At the HSE06 ΔSCF on r²SCAN+rVV10 geometries level, a surface N atom (bonded to H and 2 Si; level with the adsorbate-free surface's top heavy atom) beside reacted HCl (split into Cl (on Si) and H (on N)) on bare β-Si3N4(10-10) (coverage 0.76 per nm²) (remark: its lab check passed, but had no case like this; other products may be lower) shows an EB(N 1s) (adsorbate-free surface E_vac = 0, calibrated to one experimental line) of 403.43 eV and a ΔBE(N 1s) vs. the substrate peak of -0.16 eV.

According to r²SCAN ΔSCF on r²SCAN+rVV10 geometries, a surface N atom (bonded to 3 Ga, and to Al of the adsorbate; 0.1 Å above the adsorbate-free surface's top heavy atom) beside intact adsorbed AlMe3 on bare GaN(10-10) (coverage 1.01 per nm²) (remark: its lab check passed, but had no case like this; partly dissociated, with a bond stretched by over 18%; at best metastable, as a reacted form is lower) has an EB(N 1s) (adsorbate-free surface E_vac = 0, calibrated to one experimental line) of 402.17 eV, a ΔBE(N 1s) vs. the substrate peak of 0.38 eV, a N 1s initial-state shift vs. the substrate line of 0.22 eV and a final-state (screening) contribution to the N 1s binding energy shift from the substrate line of 0.16 eV.

According to r²SCAN ΔSCF on r²SCAN+rVV10 geometries, a surface N atom (bonded to N and 4 Al; 0.9 Å below the adsorbate-free surface's top heavy atom) beside reacted F2 (split into 2 × F (on Al)) on bare AlN(10-10) (coverage 1.08 per nm²) (remark: its lab check passed, but had no case like this; other products may be lower) has an EB(N 1s) (adsorbate-free surface E_vac = 0, calibrated to one experimental line) of 401.99 eV, a ΔBE(N 1s) vs. the substrate peak of 0.88 eV, a N 1s initial-state shift vs. the substrate line of 0.80 eV and a final-state (screening) contribution to the N 1s binding energy shift from the substrate line of 0.08 eV.

According to HSE06 ΔSCF, an added N atom (bonded to 1 N at 1.25 Å and 2 Ga at 1.88 to 1.92 Å; 1.1 Å into the amorphous InGa3Zn2O8 from the interface) at an O vacancy with 2 N in place of 2 O beside it (charge +6; 0.5 Å into the amorphous InGa3Zn2O8 from the interface) in a stack of amorphous HfO2 on amorphous InGa3Zn2O8 (remark: atoms' shifts narrowly missed their lab check; one small model of the interface; includes a wider rearrangement of the stack; an unsure alignment; atoms move off their sites; the defect has rebonded away from its first site) has a XPS binding energy of N 1s from the valence-band edge of amorphous InGa3Zn2O8, with single-line calibration to experiment of 397.35 eV.

At the PBEsol ΔSCF on r²SCAN+rVV10 geometries level, an N atom (bonded to C and Ta; accepting an H bond from O) of intact adsorbed Ta(NtBu)(NMe2)3 on hydroxylated α-Al2O3(0001) surface with 15.3 bridging OH groups per nm² (coverage 0.73 per nm²) (remark: its lab check passed, but had no case like this) shows an EB(N 1s) (adsorbate-free surface E_vac = 0, calibrated to one experimental line) of 400.98 eV.

At the PBEsol ΔSCF on r²SCAN+rVV10 geometries level, an N atom (in C4H12N2Sn; bonded to 2 C and Sn; one of 2 alike) of the adsorbed product of the step O-H* + O-Sn(NMe2)3* → (O)2Sn(NMe2)2* + HNMe2 (earlier: Sn(NMe2)4 binds at O-H and loses NMe2 as HNMe2) on amorphous InGaZnO4 with 6.9 OH per nm² (coverage 0.86 per nm²) (remark: its lab check passed, but had no case like this; one small patch, and a learned potential made the glass; the surface is metastable, as it has a lower form; the product may have lower forms) shows an EB(N 1s) (adsorbate-free surface E_vac = 0, calibrated to one experimental line) of 402.54 eV.

According to r²SCAN ΔSCF on r²SCAN+rVV10 geometries, an N atom (bonded to 2 C and Zr; one of 2 alike) of intact adsorbed Zr(NMe2)4 on bare monoclinic ZrO2(-111) (coverage 0.75 per nm²) (remark: its lab check passed, but had no case like this; at best metastable, as a reacted form is lower) has an EB(N 1s) (adsorbate-free surface E_vac = 0, calibrated to one experimental line) of 402.30 eV.

According to r²SCAN ΔSCF on r²SCAN+rVV10 geometries, an N atom (in H3N2; bonded to H and N, and to In of the surface) of the adsorbed product of the step N2H4 → NHNH2* + H* (N2H4 dissociates at a bond to H) on clean (110) surface of InP (coverage 0.68 per nm²) (remark: its lab check passed, but had no case like this; the product may have lower forms) has an EB(N 1s) (adsorbate-free surface E_vac = 0, calibrated to one experimental line) of 402.66 eV.

According to RPBE ΔSCF on r²SCAN+rVV10 geometries, an N atom (in H3N2; bonded to H and N, and to 2 Al of the surface) of the adsorbed product of the step N2H4 → NHNH2* + H* (N2H4 dissociates at a bond to H) on clean Al(111) (coverage 0.91 per nm²) (remark: its lab check passed, but had no case like this; the product may have lower forms) has a N 1s BE (vs. EF, one-point calibration to experiment) of 399.86 eV.

At the HSE06 ΔSCF on r²SCAN+rVV10 geometries level, an N atom (bonded to 2 C and Hf; one of 2 alike) of intact adsorbed HfCp(NMe2)3 on clean (110) surface of GaAs (coverage 0.74 per nm²) (remark: its lab check passed, but had no case like this) shows an EB(N 1s) (adsorbate-free surface E_vac = 0, calibrated to one experimental line) of 403.12 eV.

According to HSE06 ΔSCF on r²SCAN+rVV10 geometries, an N atom (in C8H24N4Ta; bonded to 2 C and Ta; accepting an H bond from O; one of 2 alike) of the adsorbed product of the step O-H* + Ta(NMe2)5 → O-Ta(NMe2)4* + HNMe2 on (111) facet of In2O3 in the bixbyite structure, hydroxylated to 3.4 bridging OH per nm² (coverage 0.56 per nm²) (remark: its lab check passed, but had no case like this; the product may have lower forms) has an EB(N 1s) (adsorbate-free surface E_vac = 0, calibrated to one experimental line) of 402.36 eV.

At the PBEsol ΔSCF on HSE06 geometries level, an added N atom (bonded to 4 Al at 1.80 to 1.99 Å; 5.3 Å into the amorphous Al2O3 from the interface) at an O vacancy with added N (charge -1; 5.3 Å into the amorphous Al2O3 from the interface) in a stack of a-Al2O3/a-In3GaZn2O8 stack (remark: atoms' shifts narrowly missed their lab check; one small model of the interface) shows a core-level N 1s binding energy (on a scale that puts the mean O 1s line of the amorphous Al2O3 at 531 eV, calibrated to one measured line of each element) of 395.20 eV.